1. atomic F adsorbed on α-cristobalite SiO2(101) with 2.4 OSiMe3 and 2.4 OH per nm², coverage 0.61 per nm²: RPBE-D3//r2SCAN+rVV10 (remark: not checked against measurements; distant slab atoms move, so it may depend on the cell's size; one of several forms of this termination; at best metastable, as a reacted form is lower in r2SCAN+rVV10) E_slab+ads − E_slab − E_ads,free -1.28 eV, E_ads (vs. ½ F2) -0.30 eV
2. HCOO adsorbed on Mo(110) already carrying 8.9 Cl adatoms per square nanometre, 1.12 nm² cell: RPBE//rev-vdW-DF2 (remark: the same calculation in rev-vdW-DF2 missed its lab check on clean surfaces; the layer rearranges into a higher form than its reference, and a lower one may exist) formation energy taking H2O(g), CH4(g) and H2(g) as reference states 3.02 eV, adsorption energy relative to that on the clean surface (positive = destabilized) 2.04 eV
3. W in place of one Al atom 5.5 Å below the Al-terminated γ-TiAl(110) surface, indices of the four-atom cell: rev-vdW-DF2 Δz of W from the topmost clean-surface atoms (positive outward) -5.53 Å, W off-centering distance 0.01 Å, d_min(W–Ti) 2.76 Å, d_min(W–Al) 2.81 Å, partial charge on W from Bader analysis -1.96 e, maximum relaxation distance of any host atom 0.08 Å
4. a-InGaZnO (In:Ga:Zn = 3:1:2), O atom (bonded to 2 Ga and 1 Zn; 3.29 Å from the defect) at an O vacancy (charge 0; the missing O was bonded to 2 In and 1 Ga; nearest metals In at 1.7 Å, In at 2.3 Å, Ga at 2.4 Å, Ga at 3.1 Å and Zn at 3.5 Å): r²SCAN (remark: not checked against measurements; a learned potential made the glass; it may ionize in a larger cell; with the core hole its sign may differ) initial-state contribution to the O 1s binding energy shift from the average over O atoms in the defect-free film 0.32 eV, O 1s binding energy shift in the initial-state approximation, relative to the same atom without the defect 0.22 eV
5. tungsten [#229], point defect Si_W: r²SCAN relaxation volume in a 216-site supercell -3.5 Å3, nearest defect atom–W distance 2.75 Å, net atomic charge of the Si defect atom from Bader analysis -0.39 e
6. GaP [F-43m], slip by 1/6[11-2] on (111), in the glide set, with 10×10²⁰ free holes per cm³: HSE06 on r2SCAN geometries (remark: not checked against measurements) γus (normal relaxation only) 1145 mJ/m², generalized stacking fault energy (GSFE) at the end of the slip path, relaxed only normal to the fault plane 34.8 mJ/m²
7. gaseous CF2=CH, name: 2,2-difluorovinyl radical: r2SCAN-D4//ωB97X-D3(BJ) (remark: this method's mean absolute error is over its lab check's limit) EA (adiabatic) 1.71 eV
8. breakup of surface-bound RuH2(PF3)4 into adsorbed RuH2(PF3)3 and PF3 fragments on the (0001) face of ruthenium already carrying 5.7 CO per square nanometer, 1.59 nm² cell: harmonic transition-state theory on r2SCAN+rVV10//rev-vdW-DF2 (remark: the same calculation in rev-vdW-DF2 missed its lab check on clean surfaces' barriers; it may split as it lands; further bonds break past the saddle) lg(k_fwd/s⁻¹) at 200 °C 12.5, lg(k_fwd/s⁻¹) at 300 °C 12.6, lg(k_fwd/s⁻¹) at 400 °C 12.6
9. gas-phase reaction [V(OMe)4]2 → 2 V(OMe)4: a collision-limit estimate on PBE0-D3(BJ) (remark: not checked against measurements; a ground state's spin is unsure) upper-limit estimate of log10(k∞ / s⁻¹) at T = 200 °C 10.9, upper-limit estimate of log10(k∞ / s⁻¹) at T = 300 °C 12.5
10. non-crystalline InGaZnO4 formed by cooling at 3 kelvin per picosecond, Ga atom (bonded to 5 O at 1.83 to 2.23 Å), defect-free, quenched sample 7: HSE06 on r2SCAN geometries (remark: such values missed their lab check; a learned potential made the glass) ⁷¹Ga quadrupolar coupling constant C_Q -23.9 MHz
11. an isolated pair of neutral Tc and In atoms, lowest electronic state found, spin-unrestricted: scalar-relativistic r2SCAN Nα − Nβ at R = 1.4 Å 0.00, Nα − Nβ at R = 1.5 Å 2, Nα − Nβ at R = 1.6 Å 2, Nα − Nβ at R = 1.8 Å 4, Nα − Nβ at R = 2 Å 4
12. hydroxylated (10-10) surface of wurtzite ZnO (3.0 terminal OH/nm², 3.0 bridging OH/nm², 3.0 H2O/nm²), band of the torsion of OH bonded to Zn (4 modes per cell), 1.3 nm² cell: r2SCAN+rVV10 (remark: not checked against measurements) integrated IR absorption intensity per cell, polarised along the surface normal 12 km/mol
13. gas-phase reaction WCl5(PH3) → WCl5 + PH3: a collision-limit estimate on CCSD(T)//PBE0-D3(BJ) (remark: not checked against measurements; spin-orbit coupling is treated only roughly) upper-limit estimate of log10(k∞ / s⁻¹) at T = 200 °C 9.8, upper-limit estimate of log10(k∞ / s⁻¹) at T = 300 °C 11.0, upper-limit estimate of log10(k∞ / s⁻¹) at T = 400 °C 11.8
14. the 180° domain wall on (100) in polar orthorhombic (Pca21) HfO2, with the tetragonal pattern reversed and the polar layers in register, strained across the polar axis by +3% along a and 0% along b: PBEsol (remark: not checked against measurements) EDW 317.6 mJ/m², domain-wall migration barrier for a one-step move of the whole wall, oxygen crossing the cation plane 29.8 mJ/m², polarization jump across the wall, with O passing through the cation plane 142.2 μC cm⁻²
15. near-interface In vacancy with H incorporated in an amorphous Al2O3/bixbyite In2O3(001) stack, 3.7 Å into the bixbyite In2O3 from interface 1: HISS (remark: one site in one model; shallow levels aren't counted) energetically favoured defect charge with the Fermi level at the VB edge of bixbyite-type In2O3 2 e, most stable charge state for EF at the bixbyite In2O3 CBM -2 e
16. α-germanium, point defect O_Ge, charge -2, O relaxed off the site, like an interstitial beside a vacancy, no free-carrier scattering, 1e20 defects/cm³: r2SCAN + T-matrix and Boltzmann transport (remark: this method missed its lab check on dopants that give free carriers; rough, as its electronic state depends on the k-points; rough, as an atom is too loosely held to be harmonic; sensitive to a small gap between the defect's levels) mode-averaged phonon-defect scattering rate at ν = 0.5 THz 0.28 ns⁻¹, mode-averaged phonon-defect scattering rate at ν = 1 THz 51 ns⁻¹, mode-averaged phonon-defect scattering rate at ν = 1.5 THz 67 ns⁻¹, mode-averaged phonon-defect scattering rate at ν = 2 THz 110 ns⁻¹, mode-averaged phonon-defect scattering rate at ν = 3 THz 99 ns⁻¹, mode-averaged phonon-defect scattering rate at ν = 4 THz 46 ns⁻¹